formula  space group  case  functional  remark  result
gaseous TaCl5(NMe3)  -  name: pentachloro(trimethylamine)tantalum  ωB97M-V//ωB97X-D3(BJ)  -  Ta 5d share of the extra electron's orbital in the relaxed anion 71 %; Cl 3p share of the extra electron's orbital in the relaxed anion 23 %; share of the extra electron's orbital in the relaxed anion that lies outside the free atoms' occupied shells 7 %; root-mean-square radius of the extra electron's orbital in the relaxed anion 1.7 Å
InGaZnO4  P2/m  N on O's site, with its cations ordered, on the O site with 2 Ga + 2 Zn neighbours at a mean 2.03 Å, net spin 1 μB at charge 0 and 0 μB at charge -1  HSE06 + one-dimensional multiphonon theory  such values missed their lab check badly, and real capture can be far faster  direct multiphonon capture cross-section at 300 K (electron capture at charge 0) 9.2e-16 cm²; direct multiphonon capture cross-section at 150 K (electron capture at charge 0) 1.2e-15 cm²; direct multiphonon capture cross-section at 450 K (electron capture at charge 0) 7.5e-16 cm²; direct multiphonon capture coefficient at 300 K (electron capture at charge 0) 2.1e-08 cm³/s; activation energy of the capture cross-section near 300 K (electron capture at charge 0) -0.01 eV
monoclinic HfO₂(001) slab supported on non-crystalline SiO₂  -  Hf atom (bonded to 6 O at 2.04 to 2.29 Å; 2.2 Å from the defect's centre; 1.4 Å into the monoclinic HfO2 from the interface) at an O vacancy (charge +1; spin moment 1 μB; 1.5 Å into the monoclinic HfO2 from the interface) in a stack  r2SCAN ΔSCF on HSE06 geometries  atoms' shifts narrowly missed their lab check; one small model of the interface; the mean of any spin-split line; the frozen core made Hf's shifts 21% too large in test molecules  core-level Hf 4f binding-energy shift (relative to the same atom without the defect) 0.03 eV
a-InGaZnO (In:Ga:Zn = 3:2:1)  -  In atom (bonded to 5 O; 2.62 Å from the defect) at an O vacancy (charge 0; the missing O was bonded to 3 In and 1 Ga; nearest metals In at 1.4 Å, Ga at 2.1 Å, In at 2.3 Å, In at 2.6 Å and Zn at 3.3 Å)  HSE06 on r2SCAN geometries  such values missed their lab check, which had only other elements; a learned potential made the glass; it may ionize in a larger cell  quadrupole coupling C_Q of ¹¹⁵In 206 MHz
zinc-blende GaAs  F-43m  H on As's site, in the growth that favours it most, with chemical potentials relative to the elements of -0.71 eV for H and -0.9 eV for As  r2SCAN with HSE06 band edges  an unsure finite-size correction; not checked against measurements  formation energy with Fermi level at valence band top (charge -4) 8.74 eV
beta-silicon carbide  -  Sr at the C position (Sr(C)), charge state +4, free-carrier scattering neglected  r2SCAN + T-matrix and Boltzmann transport  this method missed its lab check on dopants that give free carriers; the defect's scattering is probably a little low; rough, as it's largely extrapolated to long waves; rough, as an atom is too loosely held to be harmonic  lattice thermal conductivity at 300 K (1e21 defects/cm³) 36.0 W/(m K)
clean α-Al₂O₃(0001) surface  -  ordered monolayer of the thiol C6HF5S (R-SH → RS* + H*, R = pentafluorophenyl, H* on a surface anion), 3.41 × 10¹⁴ molecules/cm², 2 per cell  BEEF-vdW on rev-vdW-DF2 geometries  not checked against measurements  reaction energy per molecule (from the uncoated surface and the gas, negative if favourable) -1.58 eV
splitting of adsorbed CHCHC into adsorbed CHCC and one hydrogen adatom on the nitrogen-terminated (101̄1) plane of epsilon-phase TaN  -  -  rev-vdW-DF2  not checked against measurements  reaction energy (each species adsorbed separately) -0.31 eV